Q: What does harmonic transition-state theory on optB88-vdW//rev-vdW-DF2 give for *Mo(NH3)(OH) → *Mo(H2O)(NH2) on β-Mo2N(001) (Mo/N termination) (remark: the same calculation in rev-vdW-DF2 missed its lab check on barriers; only an estimate, as no saddle converged; further bonds break past the saddle)?
A: The log10 of the rate constant of the forward reaction in s⁻¹ at 200 °C is 1.5, the log10 of the rate constant of the forward reaction in s⁻¹ at 300 °C is 3.6, the log10 of the rate constant of the forward reaction in s⁻¹ at 400 °C is 5.1 and the log10 of the reverse rate coefficient in s⁻¹ at 300 °C is 6.6.

Task: estimate the PBE0-D3(BJ)//ωB97X-D3(BJ) result for RuCl2(CO)2 + Si2H6 → Ru(SiH3)2Cl2(CO)2 (gas phase, oxidative addition) (remark: the same calculation in ωB97M-V missed its lab check on activation energies).
Answer: enthalpic barrier at 298 K from infinitely separated reactants along the triplet reaction path 58.5 kJ mol⁻¹

Q: What does r²SCAN-D4/SMD//B3LYP-D4 with no outer waters give for the aqueous speciation reaction [NbO(OH)3(H2O)2] + H4SiO4 = [NbO(H3SiO4)(OH)2(H2O)2] + H2O (ligand, in any protonation state: silicate) (remark: not checked against measurements, and ωB97M-V/SMD's mean absolute error on binding constants is 8.1 log units)?
A: The log K at 25 °C is 2.8.

Q: What does RPBE//r²SCAN+rVV10 give for the reaction O-AlMeCl* + H2O → O-AlCl(OH)* + CH4 (co-reactant's ligand exchange; following O-H* + AlMe2Cl → O-AlMeCl* + CH4; the grafted Al is bonded to one O and one OH of the surface) on amorphous InGaZnO4 with 6.9 OH per nm² (1.16 nm² cell) (remark: r2SCAN+rVV10 missed its lab check on barriers; a higher saddle may lie on the way; one patch of a glass that a learned potential made; other bonds change too; the barrier may be largely the molecule's release from another site)?
A: The Ea from the adsorbed state is 1.09 eV, the transition state energy with respect to the isolated reactants is 0.82 eV, the reverse barrier from the adsorbed products is 1.95 eV and the energetic span of the reaction path, desorption included (largest rise from any state to a later one) is 1.20 eV.

Q: What does GGA-PBEsol give for rutile-type TiO2 with 2 substitutional Sc on the Ti sublattice and 1 vacancy on the O sublattice per 16-formula-unit cell (stress-free P1 structure, lowest-energy arrangement identified) (remark: not checked against measurements; the rutile cell can't hold a distortion that may lower it)?
A: The lowest non-acoustic phonon frequency at the gamma point (47-atom cell, LO-TO splitting omitted) is 41 cm-1 and the maximum optical phonon frequency at Γ (47-atom cell, LO–TO splitting neglected) is 832 cm-1.

Task: estimate the r²SCAN+rVV10 on rescaled rev-vdW-DF2 geometries result for W in place of one Si atom 2.7 Å below the Si-terminated hexagonal MoSi2(10-11) surface (remark: the same calculation in rev-vdW-DF2 missed its lab check on pure metals).
Answer: substitution energy of W for Si relative to bulk W and bulk Si 2.12 eV and seg. energy (ref. like site at depth 4.5 Å, negative favors this site) -0.53 eV

Q: What does optB88-vdW//r²SCAN+rVV10 give for the reaction AsH3 → AsH2* + H* (opening one of the surface's Si-Si bonds) on Si(100)-(2×1), with one H on each dimer atom (1.18 nm² cell) (remark: not checked against measurements)?
A: The ΔE_rxn (separated reactants → adsorbed products) is -0.55 eV.

Q: What does r²SCAN+rVV10//rev-vdW-DF2 give for cyclo[CH(O)CH2CH2CHCHCH]* → chd* + O* on Rh(111) (chd: 1,3-cyclohexadiene) (remark: the same calculation in rev-vdW-DF2 missed its lab check; the slab's lower magnetic state isn't used)?
A: The reaction barrier measured from the adsorbed reactant is 0.79 eV.

Q: What does PBEsol + Landauer transport give for the asymmetric 52.2° grain boundary (3 -4 0)/(2 -11 10) (Σ75) in fcc Au (remark: the same calculation in r2SCAN missed its lab check; may depend on the cell's size; may not be converged)?
A: The Sharvin-corrected specific resistance is 0.265 fΩ m², the average reflection probability R is 19.2 % and the Landauer conductance divided by cross-sectional area is 0.7244 ×10¹⁵ S/m².

Q: What does PBEsol on r²SCAN geometries give for Li_i at the (0001) single Shockley SF (4,2) in hexagonal SiC (space group P63mc) (6H polytype, Zhdanov symbol read towards the Si-terminated face, charge state q = +1) (remark: not checked against measurements)?
A: The ΔE_seg (most stable site in or adjacent to the polar fault vs. the side where the guest is lower in energy, < 0 if bound) is 0.000 eV.

Q: What does r²SCAN ΔSCF on r²SCAN+rVV10 geometries give for a C atom (in C3H5O; bonded to O and C, and to O of the surface) of reacted EtCOOH (split into C3H5O (on Ir and O) and OH (on Ir)) on Ir(111), with a quarter layer of O in fcc hollows (2×2) (coverage 0.98 per nm²) (remark: not checked against measurements; other products may be lower)?
A: The shift in carbon 1s binding energy from that of C bonded to 2 O and C in propionic acid vapor, once the pre-adsorption surface work function is added is -2.30 eV, the initial-state part of the C 1s shift (relative to C bonded to 2 O and C in gaseous EtCOOH, after adding the adsorbate-free surface's work function) is 1.11 eV and the final-state (screening) part of the C 1s shift (relative to C bonded to 2 O and C in gaseous EtCOOH, after adding the adsorbate-free surface's work function) is -3.41 eV.

Task: estimate the r²SCAN with spin–orbit coupling + Boltzmann transport result for L21 LuCu2In (remark: the same calculation in r2SCAN missed its lab check).
Answer: EMFP at 295 K (ρλ product / phonon-limited resistivity) 9.67 nm and current-weighted mean electron scattering length λ_mfp at 295 K 10.4 nm

Task: estimate the r²SCAN+rVV10 result for the etch step (*O)3Si(OH) + HF(g) + NH3(g) → (*O)2SiF(OH) + *OH + NH3(g) (HF breaking the Si-O back bond, with NH3 as the proton's relay) on α-quartz SiO2(10-10) with 7.6 vicinal silanols per nm² (1.31 nm² supercell).
Answer: product Si-F bond length (new bond) 1.59 Å and product O-H bond length (new bond) 0.98 Å

Q: What does HSE06 on r²SCAN geometries give for an O atom (bonded to 4 In at 2.15 to 2.37 Å) in In2O3 (amorphous) (melt-quench model no. 2, without defects) (remark: such values missed their lab check; a learned potential made the glass)?
A: The ¹⁷O quadrupole coupling constant (C_Q) is -1.47 MHz.

Task: estimate the r²SCAN + Boltzmann transport with a constant relaxation time result for CsCl-type ScIr (cell and coordinates from the r²SCAN meta-GGA) (remark: this method missed its lab check on Hall coefficients for a constant mean free path).
Answer: ordinary low-field Hall coefficient RH at 295 K (negative for electrons) 7.53 ×10⁻¹⁰ m³/C

Task: estimate the r²SCAN-D4//ωB97X-D3(BJ) result for gaseous OAc (name: the neutral radical of the acetato ligand) (remark: not checked against measurements).
Answer: vertical ionisation energy (VIE) 11.15 eV, AIE (cation rearranges) 8.02 eV, vertical electron affinity 2.19 eV and VDE (anion) 3.32 eV

Task: estimate the r²SCAN result for a Zn atom (neighbours O at 1.91, 1.99 and 2.06 Å; nearest metal Zn at 2.87 Å; 1.91 Å from the defect) at an O vacancy (charge +1; the missing O was bonded to 4 Zn; nearest metals Zn at 1.9 Å, Zn at 1.9 Å, Zn at 2.1 Å, Zn at 2.8 Å and Ga at 3.3 Å) in amorphous oxide of Ga and Zn in the atomic ratio 1:1 (remark: not checked against measurements; a learned potential made the glass; the isotropic part lacks core polarization; this form is never the stable one in HSE06).
Answer: A_iso(⁶⁷Zn) 192 MHz, principal value of A(⁶⁷Zn) with the smallest magnitude 184 MHz, principal value of A(⁶⁷Zn) with the second-largest magnitude 189 MHz and ⁶⁷Zn hyperfine tensor eigenvalue of greatest magnitude 205 MHz

Task: estimate the rev-vdW-DF2 result for Cu(100) with one top-layer Cu atom replaced by As (remark: this method missed its lab check on pure metals).
Answer: ΔE_sub (As from AsH3(g) − 3/2 H2(g), Cu to Cu(s)) -1.58 eV and seg. energy (ref. like site at depth 5.4 Å, negative favors this site) -0.98 eV

Task: estimate the r²SCAN with spin–orbit coupling + Boltzmann transport with a constant mean free path result for Ti2CdC (space group P63/mmc) (r2SCAN structure) (remark: the same calculation in r2SCAN missed its lab check; a component's sign depends on the scattering that is assumed; so anisotropic that a polycrystal's value can lie far from the mean).
Answer: ordinary RH (B ∥ a, B → 0, 295 K) 6.27 ×10⁻¹⁰ m³/C, ordinary Hall coefficient R0 in the low-field limit (T = 295 K, H ∥ c, negative for electrons) 0.843 ×10⁻¹⁰ m³/C and 295 K ordinary Hall coeff. (low field, avg. over directions, − for electrons, + for holes) 4.46 ×10⁻¹⁰ m³/C

Q: What does PBEsol + Landauer transport give for Co at the Σ9 symmetric tilt GB in bcc W with boundary plane (114) and tilt axis [1-10] (occupying W lattice sites, 2.35 solutes per nm²) (remark: the same calculation in r2SCAN missed its lab check on pure metals' clean boundaries; the functionals differ widely on the added resistance; what a magnetic solute adds depends strongly on the functional; the functionals differ on the solute's moment; may not be converged; its magnetic state is unsure)?
A: The spin-up areal resistance is 2.64 fΩ m² and the spin-down areal resistance is 2.64 fΩ m².

Q: What does LDA give for the perovskite phase of PbZrO3 (SG R3c, σij = 0, pseudocubic a ≤ b ≤ c) (remark: not checked against measurements)?
A: The average cation–anion–cation bond angle between linked octahedra is 158.8 degrees and the largest deviation of α, β or γ from 90° is 0.2 degrees.

Task: estimate the rev-vdW-DF2 on r²SCAN+rVV10 geometries result for the reaction Si-O + HF → Si-F + H-O of one molecule with one Si-O bond in amorphous porous organosilicate (SiCOH) with a 2:3 molar ratio of methyl groups to silicon (Si27C18O45H54 structural model) (scission of a representative 1.62 Å bond, with 3 O and 1 C around the attacked silicon and 2 Si subtending 139° at the leaving oxygen) (remark: barely checked against measurements; the glass is a bond-switching model; probably about 0.2 eV too low, to judge by coupled cluster on molecules; the highest of 2 saddles).
Answer: ETS (vs. free gas + empty glass) 0.90 eV and energy barrier relative to the most stable pre-reaction complex at the bond 1.36 eV

Task: estimate the PBEsol ΔSCF on r²SCAN geometries result for an O atom (bonded to 1 Mg at 1.96 Å and 2 Hf at 1.96 to 2.06 Å; bonded to the added Mg; 4.2 Å into the monoclinic HfO2(010) from the electrode's outer plane) at Mg on Hf's site (3.2 Å into the monoclinic HfO2(010) from the electrode's outer plane) in a stack of monoclinic HfO2(010) slab contacted on both sides by TiN(001), with a surplus of 3.7 O atoms nm⁻² (remark: atoms' shifts narrowly missed their lab check; one small model of the interface).
Answer: defect-induced shift in the O 1s binding energy of the same atom -0.45 eV, initial-state component of the O 1s CLS vs. the same atom in the defect-free cell -0.57 eV and O 1s ΔBE, final-state part (with defect minus without, same atom) 0.12 eV

Q: What does transition-state theory on r²SCAN+rVV10 give for Hf(NO3)4 adsorbed on amorphous Ta2O5 film surface with an areal OH density of 4.7/nm² (1.27 nm² periodic slab, gas held at 10 Pa) (remark: not checked against measurements; one patch of a glass that a learned potential made; the slab has a lower form)?
A: The base-10 logarithm of the equilibrium fractional coverage of the intact adsorbate at 250 °C, without reactions is 0.0.

Task: estimate the r²SCAN+rVV10 result for a C atom (bonded to 3 H and C; one of 2 alike) of intact adsorbed AlMe2(OiPr) on β-Si3N4 (0001) facet functionalized with NH2 at 6.0/nm² and NH at 6.0/nm² (coverage = 0.67/nm2).
Answer: bond distance R(C–H) 1.09 Å, carbon–carbon bond length 1.52 Å and height z (z = 0 at the top heavy atom of the adsorbate-free surface) 2.2 Å

Q: What does HSE06+rVV10 on r²SCAN+rVV10 geometries give for single Mo atom on freestanding 1T-PtSe2 monolayer with one Se vacancy in the top Se layer (remark: not checked against measurements; from below, a trap on the path costs more to leave; assumes that the spin changes freely)?
A: The crossing barrier from the upper face to the lower face, with the landed adatom as initial state is 2.80 eV and the bottom-to-top penetration barrier (Eb) from the as-landed adsorbed state is 0.26 eV.

Q: What does transition-state theory on PBEsol with r²SCAN+rVV10's prefactor give for a single Mo atom adsorbed on Mo(211) (remark: the same calculation in r2SCAN+rVV10 missed its lab check on barriers)?
A: The hopping rate per path in the second easiest direction at 25 °C is 2.2e-28 s⁻¹, the hopping rate per path in the second easiest direction at 100 °C is 2.3e-20 s⁻¹, the hopping rate per path in the second easiest direction at 250 °C is 3.2e-11 s⁻¹ and the hopping rate per path in the second easiest direction at 400 °C is 3.7e-06 s⁻¹.

Q: What does r²SCAN+rVV10 give for TiO2 (anatase, 8 f.u.) with Sc on 2 of the Ti sites and F on 2 of the O sites (energetically most favorable arrangement found, stress-free (C2/m), referred to the ideal anatase cell with a ≤ b) (remark: not checked against measurements; from finite fields, so perhaps 2-3% low)?
A: The high-frequency dielectric constant along a is 4.80, the electronic dielectric constant ε∞ along b is 5.22 and the ε∞ along c is 4.51.

Task: estimate the r²SCAN on HSE06 geometries result for interstitial Mo in monoclinic HfO2 (space group P21/c) (charge +3, spin 1/2, about C1 symmetry, nucleus: O with 1 Mo at 2.04 Å and 3 Hf at 2.17 to 2.18 Å, 2.04 Å from the atom with the most spin).
Answer: oxygen-17 quadrupole coupling constant (QCC) 3.04 MHz and N↑ − N↓ in the atom's Voronoi cell 0.056 electrons

Task: estimate the HSE result for the Cu interstitial embedded within the layer of free-standing monolayer InSe (remark: the same atoms are lower as another defect; such sites, shapes and spins missed their lab check).
Answer: overall spin moment when the charge is +1 0.0 Bohr magnetons, distance from Cu to the nearest Se atom, charge state q = +1 2.38 Å, Bader charge on Cu (q = +1) 0.15 e, overall spin moment when the charge is -1 0.0 Bohr magnetons, distance from Cu to the nearest Se atom, charge state q = -1 2.31 Å and Bader charge on Cu (q = -1) -0.04 e

Task: estimate the ωB97M-V//ωB97X-D3(BJ) result for Ru(CO)3 + NH3 → RuH(NH2)(CO)3 (gas phase, oxidative addition).
Answer: Eckart-barrier tunneling enhancement factor at the highest saddle point at 100 °C 1, Eckart-barrier tunneling enhancement factor at the highest saddle point at 200 °C 1, Eckart-barrier tunneling enhancement factor at the highest saddle point at 300 °C 1 and Eckart-barrier tunneling enhancement factor at the highest saddle point at 400 °C 1

Task: estimate the binary-encounter-Bethe (BEB) theory on Hartree-Fock orbitals with an ωB97M-V threshold result for gaseous Hf(NMe2)(OMe) (name: (dimethylamido)(methoxo)hafnium) (remark: not checked against measurements; Hartree-Fock's electronic state may differ from DFT's).
Answer: total electron-impact ionization cross section at 50 eV 16.6 Å², total electron-impact ionization cross section at 70 eV 17.3 Å², total electron-impact ionization cross section at 100 eV 16.7 Å², total electron-impact ionization cross section at 200 eV 13.2 Å², total electron-impact ionization cross section at 500 eV 7.75 Å² and total electron-impact ionization cross section at 1000 eV 4.70 Å²